transition-state theory on r2SCAN+rVV10 gives one Xe atom in porous organosilicate glass (SiCOH) with a CH3:Si ratio of 2:3 (Si₂₇C₁₈O₄₅H₅₄ model) (remark: not checked against measurements; the glass is a bond-switching model; uncertain by an order of magnitude or more; a real film may be far more permeable; in some cells the gas only turns or shifts at the saddle, or one of the path's saddles is unconfirmed, so the barrier may be too low, or the top is approximate, as no saddle converged) a lg P at 25 °C (permeability P in mol/(m·s·Pa), dilute permeant, median over 5 cells) of -12.7, a lg P at 200 °C (permeability P in mol/(m·s·Pa), dilute permeant, median over 5 cells) of -13.0 and a lg P at 400 °C (permeability P in mol/(m·s·Pa), dilute permeant, median over 5 cells) of -13.2.
harmonic transition-state theory on RPBE//rev-vdW-DF2 gives Br loss from adsorbed MoO₂(NH)Br₂ to give MoO₂(NH)Br* and Br* on β-Mo₂N(001) with Mo/N termination (remark: the program warned about an electronic state) a log10 of the reverse rate constant in s⁻¹ at 300 °C, per site at unit coverages of 3.8.
ωB97M-V/SMD//B3LYP-D4 with 12 explicit outer waters predicts that the aqueous equilibrium [BF2(OH)(H2O)] + HF ⇌ [BF3(H2O)] + H2O (remark: not checked against measurements, and ωB97M-V/SMD's mean absolute error on binding constants is 1.8 log units) has a log K value for the reaction at 25 °C of 2.8 and a ΔG° of reaction at 25 °C of -16.0 kJ/mol.
r2SCAN+rVV10 gives zinc blende GaN doped with 33.3% La on the cation sites (zero external stress, random alloy modelled by one Ga₃₂La₁₆N₄₈ SQS) (remark: not checked against measurements; sensitive to the k-mesh or electronic state) an energy relative to the wurtzite phase of 39.6 meV per formula unit.
HSE06-D3(BJ)//r2SCAN+rVV10 gives the etch step *HfCl3 + *O + HF(g) + H2O(g) → *HfCl3-F + *O-H + H2O(g) (HF splitting its H-F bond over HfCl3 and O, with H2O as the proton's relay) on chlorinated monoclinic HfO₂(1̄11) (2.3 terminal + 6.9 bridging Cl nm⁻²) (1.31 nm² surface cell) (remark: not checked against measurements; a barrierless path may exist; a better way to the gas may need less; a higher saddle may lie on the way; a lower path may exist; includes the strain of a crowded layer; the products lie above the transition state; the saddle covers only a later part of the step) an overall barrier including desorption (largest rise from any state to a later one) of 1.31 eV.
PBE0-D3(BJ)//ωB97X-D3(BJ) gives the gas-phase ion-pair formation e⁻ + Ir(acac)(CO)2 → Ir(CO)2⁺ + acac⁻ + e⁻ (acac: acetylacetonato) (remark: not checked against measurements; a ground state's spin is unsure) a minimum energy thermochemically required for the reaction at 0 K of 10.29 eV.
r2SCAN-D4//ωB97X-D3(BJ) predicts that gaseous Mg(SMe)2 (name: bis(methanethiolato)magnesium) (remark: not checked against measurements) has a vertical ionization potential of 8.08 eV, an adiabatic ionization energy of 8.05 eV, a vertical electron affinity (VEA) of 0.20 eV, an EA_ad of 1.01 eV and a negative-ion vertical detachment energy of 1.63 eV.
HSE06 on r2SCAN geometries predicts that an O atom (bonded to 1 In and 3 Zn; 2.70 Å from the defect) at an O vacancy holding one H (charge -1; as H on metal; the missing O was bonded to 1 Ga and 3 Zn; nearest metals Ga at 1.7 Å, Zn at 2.0 Å, Zn at 2.5 Å, Zn at 2.6 Å and Zn at 3.3 Å) in a-In–Ga–Zn–O with cation ratio In:Ga:Zn = 1:1:4 (remark: such values missed their lab check; a learned potential made the glass; it may ionize in a larger cell; metals trap two of the electrons, and in HSE06 such forms are almost never as stable as charge +1; includes a lasting rearrangement of the glass) has a C_Q(¹⁷O) of 4.45 MHz.
a collision-limit estimate on ωB97M(2)//PBE0-D3(BJ) predicts that the gas-phase reaction TiHCl3 → TiCl3 + H (remark: not checked against measurements) has a log10 k∞ (s⁻¹), upper bound, 200 °C of -7.1, a log10 k∞ (s⁻¹), upper bound, 300 °C of -3.0 and a log10 k∞ (s⁻¹), upper bound, 400 °C of -0.1.
CCSD(T)//ωB97X-D3(BJ) predicts that the gas-phase dissociation MeOCH2CH2OMe → CH3OCH2CH2OCH2 + H (parent molecule: 1,2-dimethoxyethane) (remark: not checked against measurements) has an energy required to break the bond at T = 0 K of 4.10 eV.
PBEsol ΔSCF on HSE06 geometries predicts that the mean line of the regular O atoms inside the amorphous SiO2 in a stack of Si(111)–SiO₂ interface model 2 (remark: one small model of the interface) has an O 1s BE (vs. Si VBM, calibrated to one measured peak) of 532.66 eV.
LDA on r2SCAN geometries predicts that the intrinsic SF on (111) in GaP (#216) (in-plane biaxial strain of −2% (negative = compressive)) (remark: not checked against measurements) has a fault energy per unit area of 22.9 mJ/m².
ωB97M-V//ωB97X-D3(BJ) predicts that the gas-phase dissociation AlMe(OMe)⁺ → Al(OMe) + CH3⁺ (remark: not checked against measurements) has a D(0 K) of 4.72 eV.
RPBE gives an ordered alloy with C on 1 of 8 In sites in InP (F-43m) (neutral In7CP8 cell of symmetry F-43m, in shear on (111) along [11-2], other stresses relaxed) (remark: not checked against measurements; the pure host may fail in another way; earlier instabilities weren't tested) a relative change in ideal shear strength τ_max vs. the pure host of -42.5 %.
PBEsol + Landauer transport gives the bcc molybdenum (110) junction with an approximately 10 Å thick melt-quenched Ti₃SiN₄ film at the interface (lowest total energy among 3 small samples, stack order bottom → top, close-packed rows aligned parallel) (remark: the same calculation in r2SCAN missed its lab check on sharp joins of pure metals; a learned potential made the glass) a RA of 4.82 fΩ m², a R̄ of 85.2 % and an area-normalised Landauer conductance, G/A of 0.1768 ×10¹⁵ S/m².
LAK on r2SCAN geometries gives a Ga atom (bonded to 3 O and 1 H; to 4 O without the defect; 1.75 Å from the defect) at an O vacancy holding two H (charge +2; as one H on metal and a hydroxyl; the missing O was bonded to 2 Ga and 1 Zn; nearest metals Ga at 1.8 Å, Ga at 1.9 Å, Zn at 2.5 Å, Zn at 3.9 Å and Ga at 3.9 Å) in InGaZnO₄ with an amorphous structure (remark: such values missed their lab check; a learned potential made the glass) a ⁷¹Ga quadrupolar coupling constant C_Q of 26.9 MHz.
B2GP-PLYP-D3(BJ)//ωB97X-D3(BJ) predicts that dissociative ionization of gaseous Ir(N₂) to Ir + N₂⁺ + 2 e⁻ by electron impact (remark: not checked against measurements) has a minimum energy thermochemically required for the reaction at 0 K of 16.66 eV.
B3LYP-D4/C-PCM with no outer waters predicts that aqueous [VOCl2(OH)2]²⁻ (trigonal bipyramidal, doublet) has a r(O–H) for the most positive H of 0.970 angstrom, a zero-point vibrational energy of 82.5 kJ/mol and a CN of V of 5.
r2SCAN+rVV10 predicts that the reaction Si-Si + HF → Si-F + H-Si of one molecule with one Si-Si bond in silicon (amorphous, hydrogenated, 10 at.% H, cell formula H₁₂Si₁₀₈) (at one 2.49 Å bond picked for a low transition state, with the attacked Si bonded to 4 Si, and the leaving Si to 4 Si at angles of 82°, 111° and 132° to the bond, with the molecule beside it, before it reacts) (remark: a learned potential made the glass) has an attacked-Si Bader charge of -0.14 e, a leaving Si Bader charge of -0.12 e, a Bader charge on the F atom of the molecule of -0.80 e and a QTAIM charge of the transferred H atom of 0.69 e.
r2SCAN+rVV10//rev-vdW-DF2 gives MoOBr* dissociation to MoO* + Br* over the hexagonal MoSi₂(101̄1) surface with Si termination (remark: this method puts whole depositions too far uphill; the surface itself rearranges) a reaction energy at infinite separation of the adsorbed species of 0.27 eV.
r2SCAN+rVV10 with HSE06 band edges predicts that a B_Mo center in 2H-MoSe₂ (remark: not converged with the cell's size; a lower state may be missing; a charge may not be stable; this method missed its lab check) has a (+1/0) charge transition level above the VBM of 0.06 eV and a (+1/0) charge transition level below the CBM of 1.33 eV.
r2SCAN-D4//ωB97X-D3(BJ) gives the electron-induced heterolytic cleavage MoF₂Cl₃ → MoF₂Cl₂⁺ + Cl⁻ in the gas phase (remark: not checked against measurements) a minimum energy thermochemically required for the reaction at 0 K of 7.85 eV.
scalar-relativistic LDA gives a free pair of neutral aluminum and iridium atoms (lowest state found, head-on (180° c.m. scattering), c.m. energies) (remark: not checked against measurements) an apsis of the collision at 300 eV of 0.789 angstrom, an apsis of the collision at 1000 eV of 0.559 angstrom and an apsis of the collision at 3000 eV of 0.390 angstrom.
r2SCAN-D4//ωB97X-D3(BJ) gives the gas-phase dissociative electron attachment e⁻ + SiMe2F2 → SiMe2F⁻ + F (remark: not checked against measurements) a minimum energy thermochemically required for the reaction at 0 K of 5.91 eV.
PBE0-D3(BJ) on r2SCAN+rVV10 geometries gives the reaction Si-Si + HF → Si-F + H-Si of one molecule with one Si-Si bond in non-crystalline SiOₓ of composition x = 1.75 (Si₄₀O₇₀ cell) (for the bond with the lowest-lying transition state identified) (remark: barely checked against measurements; the glass is a bond-switching model; probably about 0.2 eV too low, to judge by coupled cluster on molecules; a higher saddle may lie on the way) an E_act with respect to the molecule's most favorable state next to the bond of 1.69 eV.
BEEF-vdW on rescaled rev-vdW-DF2 geometries gives Al-terminated RuAl(100) with one Ru atom 1.3 Å below the surface replaced by In (remark: the same calculation in rev-vdW-DF2 missed its lab check on pure metals) a ΔE for host + InH₃(g) → host with In in place of one Ru + 3/2 H₂(g) + Ru(s) of 0.41 eV and an energy of the impurity at this site relative to the same kind of site 4.3 Å deep (negative means more stable here) of 1.17 eV.
ωB97M-V//ωB97X-D3(BJ) predicts that gaseous Se(NH2)2 (name: diamidoselenium) has a cation relaxation energy (E_relaxed − E_neutral geometry) of -0.82 eV.
LAK on r2SCAN geometries predicts that an O atom (of a hydroxyl; neighbours Zn at 2.10 Å (which has 5 O), In at 2.23 Å (5 O), Ga at 2.30 Å (4 O); H at 0.970 Å; 0.97 Å from the defect) at interstitial H (charge -1; as a hydroxyl; nearest metals Zn at 2.5 Å, Ga at 2.5 Å, In at 2.7 Å, Ga at 2.8 Å and Ga at 2.8 Å) in a-In–Ga–Zn–O with cation ratio In:Ga:Zn = 2:2:1 (remark: such values missed their lab check; a learned potential made the glass; metals trap two of the electrons, and in HSE06 such forms are almost never as stable as charge +1) has a C_Q(¹⁷O) of -5.63 MHz and an electric field gradient asymmetry parameter of 0.66.
r2SCAN-D4//ωB97X-D3(BJ) predicts that the gas-phase ion-pair formation e⁻ + HfI(NMe2)2 → HfI(NMe2)⁺ + NMe2⁻ + e⁻ (remark: not checked against measurements) has a minimum energy thermochemically required for the reaction at 0 K of 9.90 eV.
r²SCAN predicts that an O atom (bonded to 2 In and 2 Zn; 2.68 Å from the defect) at interstitial H (charge -1; as H on metal; nearest metals In at 2.1 Å, In at 2.2 Å, In at 2.2 Å, In at 2.9 Å and Zn at 2.9 Å) in amorphous In-Ga-Zn oxide (In:Ga:Zn = 5:1:6) (remark: not checked against measurements; a learned potential made the glass; usually not the lowest form at this charge; without the cell's charged background, about 0.2 eV higher per unit of positive charge; with the core hole its sign may differ) has an O 1s XPS binding energy shift (initial-state approximation) referenced to the mean of all O sites in the defect-free film of -0.23 eV and an O 1s binding energy shift in the initial-state approximation, relative to the same atom without the defect of -0.07 eV.
r2SCAN+rVV10 predicts that NMe3 adsorbed on bare α-Al2O3(0001) (molecular adsorption, coverage 0.73 nm⁻²) has a shortest N-Al bond length between adsorbate and surface of 1.97 angstrom, a maximum adsorption-induced C–N bond length change of 0.031 angstrom and a maximum adsorption-induced C–H bond length change of -0.011 angstrom.
a collision-limit estimate on CCSD(T)//PBE0-D3(BJ) predicts that the gas-phase reaction SnCl3I → SnCl2I + Cl (remark: not checked against measurements) has a log10 k∞ (s⁻¹), upper bound, 200 °C of -19.8, a log10 k∞ (s⁻¹), upper bound, 300 °C of -13.3 and a log10 k∞ (s⁻¹), upper bound, 400 °C of -8.7.